Simulation summary

ZrHfCN (space group P4/mmm), neutral C vacancy, 32-atom cell, from the pure elements by DFT (PBEsol) -> defect formation energy 1.49 eV
Ga7AlAs8 (space group Cm), neutral As vacancy (site 2 of 6), 32-atom cell, from the pure elements by DFT (LDA) (remark: doubtful: it includes the strain energy of another functional's geometry) -> defect formation energy 3.33 eV
trigonal MoTiN2 (space group P-3m1, no. 164), neutral interstitial hydrogen atom (H_i), under +0.5% of biaxial strain in the (0001) plane, 36-atom cell, from the pure elements by rev-vdW-DF2 (remark: doubtful: it includes the strain energy of another functional's geometry) -> defect formation energy 1.46 eV
monoclinic MoW (space group C2/m, no. 12), neutral vacancy on the tungsten sublattice (VW) (next to 2 Mo and 6 W), 24-atom cell, Mo-rich by DFT (r2SCAN) -> defect formation energy 3.52 eV
Ge4SnC3 (space group P3m1), neutral C vacancy (site 3 of 3), 32-atom cell, from the pure elements by DFT (PBE) (remark: doubtful) -> defect formation energy 0.18 eV
monoclinic ZnSc2SiO6 (space group P2_1/c, no. 14), neutral vacancy on the zinc sublattice (VZn), 40-atom cell, from the pure elements by optB88-vdW (remark: doubtful: it includes the strain energy of another functional's geometry) -> defect formation energy 5.20 eV
AlB2-type TaB2 (space group P6/mmm, no. 191), neutral interstitial hydrogen atom (H_i), under +0.75% of biaxial strain in the (0001) plane, 24-atom cell, B-rich by WC (remark: doubtful: it includes the strain energy of another functional's geometry) -> defect formation energy 2.30 eV
MgCdZn4O6 (space group R3), neutral Zn vacancy (site 1 of 2), 24-atom cell, from the pure elements by MACE-MPA-0 (machine-learned potential) -> defect formation energy 4.69 eV
TiWSi4 (space group F222), neutral Ti vacancy, 36-atom cell, from the pure elements by DFT (PBEsol) -> defect formation energy 3.20 eV
trigonal InGa5As6 (space group P3m1, no. 156), neutral indium-on-gallium antisite defect (InGa) (site 3 of 5), 36-atom cell, from the pure elements by PET-OMat-S (machine-learned potential) -> defect formation energy 0.28 eV
hexagonal ZrN (space group P6_3/mmc, no. 194), neutral vacancy on the zirconium sublattice (VZr), under +0.8% of biaxial strain in the (0001) plane, 36-atom cell, Zr-rich by PET-OMAD-S (machine-learned potential) -> defect formation energy 5.31 eV
fluorite-type SrCl2 (space group Fm-3m), neutral Cl vacancy, 24-atom cell, Sr-rich by DFT (r2SCAN) -> defect formation energy 0.57 eV
orthorhombic VMo2WS8 (space group Imm2, no. 44), neutral sulfur-on-molybdenum antisite defect (S_Mo), 24-atom cell, from the pure elements by SevenNet-0 (machine-learned potential) (remark: doubtful: it includes the strain energy of another functional's geometry) -> defect formation energy 6.02 eV
orthorhombic PtZrGe2 (space group Pmn2_1, no. 31), neutral platinum-on-germanium antisite defect (PtGe) (9-fold site), 32-atom cell, from the pure elements by DFT (PBEsol) -> defect formation energy -0.13 eV
orthorhombic SbSI (space group Pnma, no. 62), neutral vacancy on the antimony sublattice (VSb), 24-atom cell, from the pure elements by rSCAN (remark: doubtful: it includes the strain energy of another functional's geometry) -> defect formation energy 3.68 eV
La2NCl3 (space group Ibam), neutral Cl-on-N antisite, 24-atom cell, from the pure elements by DFT (PBEsol) -> defect formation energy 2.23 eV
Sb2Se2Te, neutral vacancy on the antimony sublattice (VSb) in a sheet, 35-atom cell, from the pure elements by MS2 (remark: doubtful: it includes the strain energy of another functional's geometry) -> defect formation energy 1.48 eV
monoclinic V3Ga3N8 (space group Pm, no. 6), neutral vacancy on the nitrogen sublattice (v_N) (site 5 of 8), 28-atom cell, from the pure elements by PET-OMat-S+D3(BJ) (machine-learned potential) -> defect formation energy 1.89 eV
monoclinic Ga5As4Sb (space group Cm, no. 8), neutral antimony-on-arsenic antisite defect (SbAs) (site 2 of 4), 30-atom cell, from the pure elements by DFT (r2SCAN) (remark: doubtful: it includes the strain energy of another functional's geometry) -> defect formation energy 0.56 eV
trigonal SnZnAs2 (space group P3m1, no. 156), neutral vacancy on the zinc sublattice (VZn), 36-atom cell, from the pure elements by DFT (PBE) -> defect formation energy 1.85 eV
Nb2CAl MAX phase (space group P6_3/mmc, no. 194), neutral vacancy on the aluminum sublattice (VAl), 32-atom cell, from the pure elements by r2SCAN+SOC (remark: doubtful: it includes the strain energy of another functional's geometry) -> defect formation energy 3.34 eV
KNaH2S2 (space group Pm), neutral K interstitial, 36-atom cell, from the pure elements by DFT (PBE) -> defect formation energy 0.69 eV
trigonal AlInSb2 (space group P3m1, no. 156), neutral vacancy on the indium sublattice (VIn) (site 1 of 3), 36-atom cell, from the pure elements by MACE-MPA-0 (machine-learned potential) -> defect formation energy 1.23 eV
orthorhombic NbTaTiN3 (space group Pmm2, no. 25), neutral tantalum-on-titanium antisite defect (TaTi), 24-atom cell, from the pure elements by DFT (PBEsol) -> defect formation energy 0.44 eV
GaTi2C MAX phase, neutral vacancy on the gallium sublattice (VGa), 32-atom cell, from the pure elements by PET-OMAD-S (machine-learned potential) -> defect formation energy 2.58 eV
cubic Zn4SeS3 (space group P-43m, no. 215), neutral vacancy on the selenium sublattice (VSe), 32-atom cell, from the pure elements by DFT (LDA) (remark: doubtful: it includes the strain energy of another functional's geometry) -> defect formation energy 4.13 eV
monoclinic As2Te3 (space group C2/m, no. 12), neutral vacancy on the tellurium sublattice (VTe) (site 1 of 3), 30-atom cell, As-rich by DFT (r2SCAN) (remark: doubtful: it includes the strain energy of another functional's geometry) -> defect formation energy 1.36 eV
tetragonal TiHfN2 (space group P4/mmm, no. 123), neutral vacancy on the nitrogen sublattice (VN) (next to 4 Hf and 2 Ti), 32-atom cell, from the pure elements by PET-OMat-S (machine-learned potential) -> defect formation energy 3.54 eV
hexagonal Pb6SiO8 (space group P6_3mc, no. 186), neutral interstitial lithium atom (Li_i), 30-atom cell, from the pure elements by DFT (r2SCAN) (remark: doubtful: it includes the strain energy of another functional's geometry) -> defect formation energy -1.04 eV
hexagonal TaSSe (space group P6_3mc, no. 186), neutral vacancy on the tantalum sublattice (VTa), 24-atom cell, from the pure elements by SevenNet-0 (machine-learned potential) (remark: doubtful: it includes the strain energy of another functional's geometry) -> defect formation energy 3.58 eV
orthorhombic AlYO3 (space group Imma, no. 74), neutral aluminum-on-yttrium antisite defect (AlY), 40-atom cell, from the pure elements by DFT (PBEsol) -> defect formation energy 3.65 eV
trigonal Zn4SSeTe2 (space group P3m1, no. 156), neutral vacancy on the tellurium sublattice (VTe) (site 2 of 2), 32-atom cell, from the pure elements by DFT (r2SCAN) -> defect formation energy 3.13 eV